| Formula | Space group | System | Theory | Result |
|---|---|---|---|---|
| CuPt<sub>2</sub> | P3m1 | neutral V<sub>Pt</sub> center (site 1 of 4), 36-atom cell | PBEsol | density of states within about 0.4 eV of the Fermi level 0.846 states/eV per atom |
| AlCoCu | P3m1 | Pt<sub>Cu</sub> center, 25% Pt | r²SCAN | density of states within about 0.4 eV of the Fermi level 0.500 states/eV per atom; spin polarisation near the Fermi level -31.55 %; net spin moment of the cell 5.819 μB; largest spin moment on one atom 1.553 μB |
| Co<sub>3</sub>Ni<sub>3</sub>W<sub>2</sub> | R32 | - | PBEsol | density of states within about 0.4 eV of the Fermi level 0.881 states/eV per atom |
| HfMoN<sub>3</sub>Zr | P-6m2 | Nb<sub>Zr</sub> center (site 1 of 2), 1 in 8 | HSE06 | density of states within about 0.4 eV of the Fermi level 0.390 states/eV per atom |
| PtRh<sub>3</sub>Sr<sub>2</sub> | R-3m | neutral Rh<sub>Pt</sub> center, 24-atom cell | PBEsol | density of states within about 0.4 eV of the Fermi level 1.024 states/eV per atom |
| Al<sub>3</sub>Ba<sub>2</sub>In<sub>5</sub> | P-4m2 | neutral V<sub>Al</sub> center (4-fold site), 30-atom cell | LDA | density of states within about 0.4 eV of the Fermi level 0.322 states/eV per atom |
| IrNiSe4 | C2/m | S substituting for Se (next to 2 Ir and 1 Ni), 1 in 24 | r2SCAN+rVV10 | density of states within about 0.4 eV of the Fermi level 0.412 states/eV per atom |
| Bi<sub>5</sub>InLa<sub>2</sub> | Cmmm | Sn<sub>In</sub> center, 1 in 4 | PBEsol | density of states within about 0.4 eV of the Fermi level 0.576 states/eV per atom |
| Ni<sub>6</sub>S<sub>2</sub>Si | I4mm | - | SCAN+rVV10 | density of states within about 0.4 eV of the Fermi level 0.604 states/eV per atom |
| Ir<sub>3</sub>Ni | P-6m2 | neutral Ni<sub>Ir</sub> center (next to 12 Ir), 36-atom cell | HISS | density of states within about 0.4 eV of the Fermi level 0.849 states/eV per atom |
| Au<sub>3</sub>GaLa<sub>2</sub>Zn<sub>4</sub> | P-4m2 | - | vdW-DF2 | density of states within about 0.4 eV of the Fermi level 0.642 states/eV per atom |
| Ti4V2C3N3 | P4mm | - | r²SCAN | density of states within about 0.4 eV of the Fermi level 0.412 states/eV per atom |
| AlBaSrZn | R3m | K<sub>Sr</sub> center, 1 in 7 | r2SCAN+SOC | density of states within about 0.4 eV of the Fermi level 0.890 states/eV per atom |
| RhV | P4/mmm | - | LDA (VWN) | density of states within about 0.4 eV of the Fermi level 1.118 states/eV per atom |
| Ag<sub>8</sub>Ba<sub>3</sub> | Immm | - | HSE06 | density of states within about 0.4 eV of the Fermi level 0.334 states/eV per atom |
| As<sub>2</sub>La<sub>6</sub>P<sub>3</sub>S | C2/m | - | rMS-RPBEl | density of states within about 0.4 eV of the Fermi level 0.222 states/eV per atom |
| Ag<sub>3</sub>Al<sub>4</sub>Ni<sub>5</sub>Ti<sub>4</sub> | P-43m | - | LDA | density of states within about 0.4 eV of the Fermi level 0.628 states/eV per atom |
| Mo8Rh4AlNi3 | I4/mmm | - | r²SCAN | density of states within about 0.4 eV of the Fermi level 0.824 states/eV per atom; energy of mixing from Mo2RhAl and Mo2RhNi in the P4/mmm structure 12.99 meV/atom |
| Ga<sub>6</sub>HfSc | P4/mmm | neutral Sc<sub>Ga</sub> center (next to 8 Ga and 4 Hf), 32-atom cell | LDA | density of states within about 0.4 eV of the Fermi level 0.385 states/eV per atom |
| Ag<sub>3</sub>BiCa<sub>4</sub> | R-3m | - | TM | density of states within about 0.4 eV of the Fermi level 0.538 states/eV per atom |
| FeSi | Pm-3m | Cu<sub>Si</sub> center, 1 in 16 | PBEsol | density of states within about 0.4 eV of the Fermi level 0.342 states/eV per atom |
| Se<sub>6</sub>Sn<sub>2</sub>TaTe<sub>2</sub>V | Pm | - | r2SCAN+D3(BJ) | density of states within about 0.4 eV of the Fermi level 0.428 states/eV per atom; spin polarisation near the Fermi level 29.96 %; largest spin moment on one atom 1.651 μB; energy of mixing from VSn2TaSe8 and VSn2TaTe8 in the P2/m structure 6.335 meV/atom |
| Ag<sub>4</sub>CaMg<sub>2</sub> | I4/mmm | - | r2SCAN+D4 | density of states within about 0.4 eV of the Fermi level 0.345 states/eV per atom |
| BiGa<sub>2</sub>Ge | I-42d | neutral Ar<sub>i</sub> center, 32-atom cell | HISS | density of states within about 0.4 eV of the Fermi level 0.262 states/eV per atom |